Fe2CoNi (space group Pmmm) / DFT (PBEsol) / DOS within ~0.2 eV of E<sub>F</sub>: 1.072 states/eV per atom / ⟨v<sub>F</sub>⟩: 2.857 10⁵ m/s / spin polarization near E<sub>F</sub>: -38.51 % / maximum site-projected spin moment: 2.467 Bohr magnetons
tantalum tungsten nitride (TaW<sub>2</sub>N<sub>3</sub>) (space group R32), neutral vacant N site, supercell of 24 atoms / DFT (r2SCAN) / DOS within ~0.4 eV of E<sub>F</sub>: 0.335 states/eV per atom
ordered In<sub>0.6</sub>Ga<sub>0.4</sub>As<sub>0.8</sub>Sb<sub>0.2</sub>(100) surface (space group Imm2), 4.2 Å thick / PBE+D3(BJ) / E<sub>vac</sub> − E<sub>CBM</sub>: 3.90 eV
NiSiAs (space group F-43m) / DFT (LDA) (remark: doubtful: the cell is unstable against strain in DFT) / C11: 183.7 GPa / C12: 123.1 GPa / C44: -21.15 GPa
SnGe3 (space group R3m), (11-20) surface, 8.3 Å film, hydrogen-capped / DFT (PBEsol) / γ (relative to bulk and molecular H<sub>2</sub>): 0.355 J/m^2
Mg (space group Fm-3m), neutral O interstitial, supercell of 27 atoms / LAK / DOS within ~0.4 eV of E<sub>F</sub>: 0.424 states/eV per atom
ordered Si<sub>1.5</sub>Sn<sub>0.5</sub>C(11-20) surface (space group P3m1), 7.0 Å thick / DFT (PBE) / E<sub>surf</sub>: 0.63 J/m^2
vacancy-ordered double perovskite Cs<sub>2</sub>PtI<sub>6</sub> / DFT (PBEsol) (remark: doubtful) / harmonic average of the effective mass of holes over crystal directions: 0.759 m0